Calculated properties

Task: estimate the RPBE//r2SCAN+rVV10 result for the reaction YCl2* + F* → YFCl2(g) at the added Y atom (originally bonded to 6 F) on YF3(010) with one added YF3 unit (1.66 nm² cell) (remark: not checked against measurements).
Answer: etch product desorption energy 1.38 eV

Q: What does ωB97X-D3(BJ) give for the gas-phase protolysis SnCl2 + HN(CH3)2 → Sn(N(CH3)2)Cl + HCl?
A: The length of the first reactant's tin–chlorine bond undergoing reaction is 2.35 angstrom, the Mayer bond order of the first reactant's reacting tin–chlorine bond is 1.01, the Hirshfeld partial charge on the Sn atom of the first reactant is 0.49 e, the length of the reacting H–N bond in the second reactant is 1.01 angstrom and the Mayer bond order of the reacting H-N bond in the second reactant is 0.98.